{"compound": "NaHf2VF11", "space_group": "C2/m, #12", "system": "Cl_F center (site 1 of 5), substituted fraction x = 1/22", "method": "r2SCAN+D3(BJ)", "remark": "doubtful: it includes the strain energy of another functional's geometry", "substitution energy [eV]": 2.90}